DFT results

formula & symmetry & case & functional & result \\
\hline
Zr$_5$Al$_6$C$_9$ & R-3m, no. 166 & - & r2SCAN meta-GGA & bulk modulus 203 GPa \\
Li$_3$VO$_4$ & P-43m, no. 215 & neutral vacant oxygen site, O-rich & r²SCAN+rVV10 & formation energy 5.81 eV \\